PBEsol on HSE06 geometries predicts that the O_i–Nb_Hf pair in monoclinic HfO2 (P21/c, no. 14) (charge -2, spin 1/2, about C1 symmetry, nucleus: Hf with 7 O at 2.03 to 2.33 Å, 3.41 Å from the atom with the most spin) has a local spin population from Voronoi analysis of 0.006 electrons.

HSE06 on r²SCAN geometries predicts that an In atom (bonded to 6 O; to 5 O without the defect; 3.56 Å from the defect) at an O vacancy (charge +2; the missing O was bonded to 4 In; nearest metals In at 2.1 Å, In at 2.2 Å, In at 2.4 Å, In at 2.7 Å and In at 3.2 Å) in amorphous indium gallium oxide with an atomic In:Ga ratio of 2:1 (remark: such values missed their lab check, which had only other elements; a learned potential made the glass) has a ¹¹⁵In nuclear quadrupole coupling constant (C_Q) of -187 MHz.

r²SCAN molecular dynamics predicts that a recoiling Si atom in Si2N2O (sinoite structure, axes c < b < a, bonded to 3 N and 1 O, 200-atom cell at 0 K, kicked along [0.4 -1 0.14], 32° from pointing at a bonded neighbour, on a line that passes 0.5 Å from the Si atom 3.0 Å ahead, one trajectory after a recoil of 56.3 eV) has a kinetic energy of the primary knock-on atom at 413.24 fs of 0.19 eV.

optB88-vdW//rev-vdW-DF2 predicts that the elementary step N2H4(ad) → NH2NH(ad) + H(ad) on acac-modified Mo(321) (ligand density 1.8 nm⁻²) (1.67 nm² cell, acac: acetylacetonate) (remark: not checked against measurements; the layer has a lower arrangement that the search missed) has a surface reaction energy ΔE, each adsorbate in its own cell of -1.11 eV.

r²SCAN+rVV10 predicts that the band of the Si-H stretch of SiH bonded to three Si (4 modes per cell) beside the reacting site before the step GeCl4(g) → GeCl3* + Cl* (at two bonded surface atoms (bare Si and bare Si)) on H-terminated Si(110) (apart from the reaction site) (A_cell = 1.3 nm²) has a harmonic wave number of the lowest-energy mode in the band of 2132 1/cm, a harmonic frequency ω of the band's highest-frequency mode of 2155 1/cm, a ν̃_harm (E ⊥ surface) of 2145 1/cm and a band position (harmonic, electric vector parallel to the surface) of 2140 1/cm.

rev-vdW-DF2 predicts that Cu(hfac)(cod) adsorbed on Al-terminated θ-CuAl2(001) precovered with 1.6 hfac per nm² (1.83 nm² cell, cod: 1,5-cyclooctadiene, hfac: hexafluoroacetylacetonate) (remark: the surface itself rearranges; the layer rearranges into a higher form than its reference, and a lower one may exist; an adsorbed state may be short-lived; it may split as it lands) has a copper–oxygen bond length in the adsorbate of 2.20 angstrom and a maximum C-F bond length within the adsorbate of 1.38 angstrom.

r²SCAN with half a core hole gives an O atom (neighbours Ga at 1.87 Å (which has 4 O), Ga at 1.88 Å (5 O), Ga at 1.91 Å (5 O)) in amorphous indium gallium oxide with an atomic In:Ga ratio of 1:5 (quenched, defect-free, sample ID 7, 1 eV broadening applied, energy calibrant: measured ZnO peak) (remark: such values missed their lab check; a learned potential made the glass) an O K-edge XANES onset energy at σ = 0.25 Mb of 532.95 eV, an O K-edge XAS centroid (528–548 eV) of 539.45 eV, a 1st peak energy in O K-XANES (of 3 peaks) of 535.2 eV, an O K-edge photoabsorption peak location (no. 2 of 3) of 537.2 eV and an oxygen K-edge NEXAFS peak position (3rd peak out of 3) of 541.8 eV.

RPBE on r²SCAN geometries predicts that Fe on N's site in Ta4N3 (I4/mmm) (vacancy-ordered rock-salt structure, the lowest of the inequivalent sites) (remark: not checked against measurements) has a Fe impurity formation energy, referenced to bulk Fe and N2 of 4.92 eV.

rev-vdW-DF2 gives the band of the Ru-F stretch of F bonded to Ru and W (mixed with the skeletal bend at W bonded to five F and three Ru; one mode per cell) at the reacting site after the step WF6 → WF5* + F* on Ru(0001) with no preadsorbed species (A_cell = 1.0 nm²) (remark: not checked against measurements; the product may have lower forms) an out-of-plane IR intensity per cell of 13 km/mol.

PBEsol on r²SCAN geometries gives an Y_Hf center in HfB2 (P6/mmm, no. 191) (chemical-potential range limited by precipitation of the pure elements or by vacancies forming spontaneously, without other compounds as competing phases) (remark: not checked against measurements; may not be converged with the cell's size) a defect formation energy of dissolved Y, Hf-rich chemical potentials, bulk Y reference of 1.26 eV and a defect formation energy of dissolved Y, B-rich chemical potentials, bulk Y reference of -1.97 eV.

LAK on r²SCAN geometries gives an O atom (bonded to 2 Ga and 1 Zn at 1.84 to 2.11 Å) in amorphous Ga-Zn oxide (Ga:Zn = 1:1) (defect-free, quenched sample 4) (remark: such values missed their lab check; a learned potential made the glass; the sign means little, as η is near 1) a NQCC C_Q for ¹⁷O of -3.99 MHz.

rev-vdW-DF2 + harmonic transition-state theory gives penetration of atomic fluorine into the silicon-terminated (110) surface of Mo3Si (θ_F = 10.3 nm⁻² (7 atoms/cell), least-bound atom, IS: lowest subsurface minimum at depth ≤ 2.15 Å, FS: lowest minimum at depth 2.15–4.3 Å, rest of the adlayer still adsorbed) (remark: not checked against measurements) a log₁₀[k(200 °C)/s⁻¹] of 12.3, a log₁₀[k(300 °C)/s⁻¹] of 12.4 and a log₁₀[k(400 °C)/s⁻¹] of 12.5.

r²SCAN on rescaled PBEsol geometries gives an unsupported 1-nm-thick nanosheet with (111) faces, made of Ni (Fm-3m, no. 225) (5-atomic-layer-thick film) (remark: not checked against measurements) a per-atom excess energy E_exc vs. bulk (0 K) of 0.273 eV/atom and a surface excess energy based on nominal area at 0 K of 2.09 J/m2.

r²SCAN on HSE06 geometries predicts that Cu on Si's site in 3C-SiC (F-43m) (3C polytype, charge -2, spin 1/2, about C1 symmetry, nucleus: C with 3 Si at 1.81 to 1.84 Å and 1 Cu at 2.01 Å, 2.01 Å from the atom with the most spin) (remark: in a test radical the isotropic part was over 25% off the all-electron value) has a ¹³C isotropic hyperfine parameter a_iso of 40.2 MHz and a b(¹³C) (where A∥ = a + 2b) of 16.4 MHz.

r²SCAN+rVV10 predicts that the reaction Si-Si + H2 → Si-H + H-Si of one molecule with one Si-Si bond in Si52N56H16 supercell representing Si-rich amorphous SiN:H with 13 at% H (for cleavage of one typical 2.43 Å bond between the Si under attack (bound to 1 H, 2 N, 1 Si) and the departing Si (bound to 3 N, 1 Si, at 91°, 98° and 145° to that bond)) (remark: not checked against measurements; the glass is a bond-switching model) has an energy of the unreacted molecule adjacent to the bond vs. the isolated molecule and guest-free glass of -0.07 eV.

optB88-vdW//rev-vdW-DF2 predicts that Ni(CH2CHCH2)Cp adsorbed on Ni-terminated δ-Ni2Si(100) (axes b < a < c) precovered with 13.4 Si per nm² (lateral cell area: 1.05 nm²) (remark: the same calculation in rev-vdW-DF2 missed its lab check on clean surfaces; it binds differently on the clean surface) has a shift in adsorption energy vs. the clean surface (positive if weaker) of 0.77 eV.

r²SCAN+rVV10 predicts that an unsupported 2-cation-layer slab model of the rutile (P42/mnm) SnO2 (101) surface (bare surfaces) (remark: not checked against measurements) has a surface formation energy (mean of both faces) of 1.81 J/m2, a formation energy from the bulk rutile polymorph (P42/mnm) of 1532.8 meV per cation and a size of the vacuum-level shift from one face to the other of 0.00 eV.

ωB97M-V//r²SCAN+rVV10 gives the reaction Ba* + 2 F* + 2 SiH4(g) → Ba vacancy + BaH2(g) + 2 SiH3F(g) at a top Ba atom (originally bonded to 7 F) on BaF2(111) (A = 1.48 nm² per surface cell) (remark: r2SCAN+rVV10 missed its lab check on which materials etch) a ΔE_rxn per atom removed (overall reaction) of 8.64 eV.

ωB97M-V//r²SCAN+rVV10 predicts that the reaction Si-H* + AlCl3 → Si-AlCl2* + HCl (ligand exchange on a hydrogen-ended surface) on Si0.5Ge0.5(100)-(2×1), with one H on each dimer atom (1.22 nm² cell) (remark: not checked against measurements; one random arrangement of the alloy) has an activation energy from the adsorbed state of 1.72 eV, a relative energy of the transition state (zero = separated reactants) of 0.88 eV, a reverse activation energy from the adsorbed products of 0.30 eV and an overall activation energy, largest rise from any state to a later one, with desorption included of 1.80 eV.

ωB97M-V/SMD//B3LYP-D4 predicts that the reaction SiF3-SiH2SiH3 + H2O (Si-Si cleavage, aqueous, Si cluster model) (extra explicit H2O: 3, medium: pure water, mechanism: associative) (remark: this method missed its lab check) has a ΔGRC relative to isolated reactants (T = 25 °C) of 19.6 kJ/mol, a Gibbs free energy difference ΔG at 25 °C of transition state 1 (Si-O formation accompanied by H transfer) with respect to the sum of the isolated reactants of 46.7 kJ/mol, a free energy ΔG of the reaction intermediate referenced to infinitely separated reactants (adduct, 25 °C) of 8.9 kJ/mol, a second transition-state free energy at 25 °C for silicon–silicon bond cleavage with 3 hydrogen transfers, referenced to infinitely separated reactants of 86.1 kJ/mol and a ΔG of the product complex vs. separated reactants (25 °C) of -90.0 kJ/mol.

DD-r²SCAN predicts that Ru on Zn's site in wurtzite ZnO (P63mc) (net spin 1 μB at charge +3 and 0 μB at charge +2) (remark: such values missed their lab check) has a vertical emission energy for radiative electron capture at charge state +3 of 1.85 eV and a vertical hole photoionization energy of the defect in charge state +3 of 1.50 eV.

RPBE gives bulk diffusion of Ar in Rh (remark: the same calculation in r2SCAN missed its lab check) an activation energy for diffusion (including any defect formation energy) of 2.54 eV.

DFT-HSE06 gives a Ca_Ga center in beta-Ga2O3 (Ga site with O coordination number 6 and average bond distance 2.00 Å, supercell moment 1 μB for charge 0, 0 μB for charge -1) a total mass-weighted distortion ΔQ (0/-1) of 2.79 amu^½ Å and a peak atomic displacement for the 0/-1 charge-state pair of 0.23 angstrom.

DFT-r2SCAN gives an In_Zr center in ZrHfO4 (P-1, no. 2) (alloy with an ordered atomic arrangement) (remark: this charge state isn't settled) a dNN(In–O) at q = +3 of 2.07 angstrom and an In displacement from the ideal lattice site, charge state +3 of 0.24 angstrom.

RPBE on r²SCAN geometries predicts that Co migration by the vacancy mechanism in IrO2 (P42/mnm) (on Ir's site, paired with a vacancy of Ir) has a magnetic moment of Co at the transition state of 2.33 Bohr magnetons.

r²SCAN with half a core hole gives an O atom (of a hydroxyl; neighbours Ga at 1.95 Å (which has 4 O), Zn at 1.98 Å (4 O); H at 1.002 Å; 1.0 Å from the defect) at interstitial H (charge +1; as a hydroxyl; nearest metals Ga at 2.3 Å, Zn at 2.3 Å, Zn at 2.7 Å, Ga at 2.8 Å and In at 3.0 Å) in low-density amorphous InGaZnO4 (5.53 g/cm³) (remark: such values missed their lab check; a learned potential made the glass) an O K-edge XAS onset shift vs. the same atom in the defect-free structure of 1.21 eV and an O K-edge absorption centroid shift relative to the same atom without the defect of 1.20 eV.

CCSD(T)//ωB97X-D3(BJ) predicts that the gas-phase ion-pair formation e⁻ + TiH(NHMe)3 → Ti(NHMe)3⁺ + H⁻ + e⁻ (remark: not checked against measurements) has a thermodynamic energy threshold E_thr at 0 K of 7.94 eV.

r²SCAN+rVV10 predicts that the reaction Cu* + 2 Cl* + CH3SH(g) → Cu vacancy + CuCl(SCH3)(g) + HCl(g) at a top Cu atom (originally bonded to 4 Cl) on CuCl2(001) (A = 1.67 nm² per surface cell) (remark: this method missed its lab check on which materials etch; a lower magnetic state may exist) has a ΔE_rxn per atom removed (overall reaction) of 3.34 eV.

r²SCAN+rVV10 gives an M-phase (P21/c) ZrO2 (111) film with 6 layers of metal ions and vacuum on both sides (clean surfaces, 2 La substituting for Zr and 1 O vacancy per 49 Å² cell, dopants in the subsurface (second) cation layer) (remark: not checked against measurements) an effective coordination number averaged over La sites of 7.15, an average La bond length of 2.450 angstrom, an average net Bader charge per La atom of 2.16 e, a min. La–La pair distance of 3.65 angstrom, a shortest La–vacancy distance d(La–V_O) of 3.51 angstrom and a bond-vector change averaged over bonds far from the dopants of 0.07 angstrom.

optB86b-vdW on r²SCAN geometries predicts that W on Sc's site in ScAl (Pm-3m) (remark: not checked against measurements) has a heat of solution of tungsten (references: bulk W and bulk Sc) of 2.31 eV.

harmonic transition-state theory on r²SCAN+rVV10//rev-vdW-DF2 predicts that the reaction Ir(MeCp)(chd)* + O* → Ir(cyclo[C(CH2)CHCHCHCH])(chd)* + OH* on Ir(211) precovered with 7.7 O per nm² (1.82 nm² cell, chd: 1,3-cyclohexadiene) (remark: the same calculation in rev-vdW-DF2 missed its lab check on clean surfaces' barriers; an adsorbate's ring lies on the surface, and has nearly left its metal; an adsorbed state may be short-lived; the barrier may be too low, as DFT didn't follow the whole path; may be too fast, as any rise to the separated fragments isn't counted) has a common logarithm of the rate constant of the forward reaction in s⁻¹ per site, at 200 °C and unit coverages of 5.3, a common logarithm of the rate constant of the forward reaction in s⁻¹ per site, at 300 °C and unit coverages of 6.5 and a common logarithm of the rate constant of the forward reaction in s⁻¹ per site, at 400 °C and unit coverages of 7.3.

DFT-r2SCAN predicts that Hf on In's site in InAl3As4 (P-43m) (an ordered alloy) has a dNN(Hf–As) at q = 0 of 2.59 angstrom and a Hf displacement from the ideal lattice site, charge state 0 of 0.01 angstrom.